Calculated properties

polar orthorhombic HfO2(001) thin film (space group Pca2_1) with cobalt-terminated CoSi2(001) top and bottom electrodes shorted together, 8 cation planes thick, fluorite-type CoSi2 strained to fit the film, abrupt single-domain model, polarization counted from cubic fluorite / RPBE on r2SCAN+rVV10 geometries (remark: the same calculation in HSE06 missed its lab check; the electrode is strained by up to 5.6%) / hole Schottky barrier height with polarization pointing toward the interface: 1.40 eV